Ge2Sb2Se5 (P-3m1) was studied in r2SCAN+rVV10, where its volumetric mass density equals 5.81 g cm⁻³, its decomposition energy ΔE$_d$ (compound minus competing phases) equals 41 meV/atom and its cohesive energy E$_c$ equals 3.25 eV atom⁻¹.
pseudobrookite ferric titanate was studied in a learned potential, harmonic, on a structure that the potential relaxed and DFT didn't, where its frequency of the softest zone-centre optic mode with a machine-learning interatomic potential (negative when imaginary) equals 126 cm⁻¹, its ω$_{max}$(Γ) (MLIP, no LO-TO splitting) equals 803 cm⁻¹, its lowest cell-doubling zone-boundary phonon frequency (MLIP, imaginary modes shown as negative) equals 69 cm⁻¹, its largest imaginary phonon frequency from a machine-learning potential (given as negative, 0 if none) equals 0 cm⁻¹, its highest phonon wavenumber calculated with a machine-learning force field equals 843 cm⁻¹ and its MLIP-predicted mean phonon wavenumber equals 377 cm⁻¹.
LaPd6Cu6 (Immm) was studied in r2SCAN, where its calculated electronic band gap equals 0.00 eV.
tetragonal Co$_2$FeMn (001) (P4/mmm) was studied in r2SCAN, where its specific surface energy equals 2.65 J m-2.
monoclinic In$_2$Te$_2$S (Cc) was studied in r2SCAN, where its K$_0$ equals 19 GPa.
tetragonal potassium tetrafluoromanganate(III) (KMnF$_4$) (P4/mmm) was studied in HSE06, where its ΔE$_f$ equals -2.82 eV atom⁻¹.
indium vanadate-III was studied in r2SCAN, where its lattice contribution to the thermal conductivity at 300 K, maximized over direction (Boltzmann equation, r2SCAN functional) equals 14.84 W m⁻¹ K⁻¹.
Within HSE06+D3, rhombohedral ordered Bi$_2$Te$_{1.5}$S$_{1.5}$ (R3m) is found to have a ΔE$_f$ of -0.33 eV atom⁻¹.
Experimentally, LiTiO2 (Fm-3m) has a density of 3.8 g/cm³ (powder, cubic, disordered Li and Ti). Within r2SCAN, LiTiO2 (I41/amd) is found to have a volumetric mass density of 4.18 g cm⁻³, a decomposition energy ΔE$_d$ (compound minus competing phases) of -18 meV/atom, a cohesive energy E$_c$ of 5.86 eV atom⁻¹ and a density of states at the Fermi energy of 0.26 per eV per atom.
Within r2SCAN, cubic TaZr$_3$C$_4$ (Pm$\bar{3}$m) is found to have a degree of current spin polarization (negative when minority-spin dominated) of 0.00 %, a smallest principal plasma frequency of 5.03 eV, a plasma frequency maximized over polarization directions of 5.03 eV, a ρλ product of 15.4 10⁻¹⁶ Ω m², a best-axis resistivity scaling figure of merit ρ$_0$ × λ of 15.4 10⁻¹⁶ Ω m² and a resistivity–mean free path product along the least favorable axis of 15.4 10⁻¹⁶ Ω m².
Within r2SCAN+rVV10, orthorhombic GaCa$_4$Si$_3$ (Pmm2) is found to have a K$_0$ of 54 GPa.
Within r2SCAN+U, FeCrWO6 (P42nm) is found to have a ΔE$_f$ of -2.11 eV atom⁻¹.